Simulation summary

ScAgS2 (P-3m1, No. 164) by PBE0 → calculated direct band gap 3.002 eV
Zn2Cl3Br (Pmm2) by TPSSh → calculated direct band gap 4.298 eV
K2Li4LaAcAs4 (C2/m, No. 12), +1% (001) biaxial strain by HSE06 hybrid DFT → calculated direct band gap 1.517 eV
CaAl2Te4 (P4/nbm, No. 125), -0.5% (001) biaxial strain by r2SCAN meta-GGA → calculated direct band gap 1.855 eV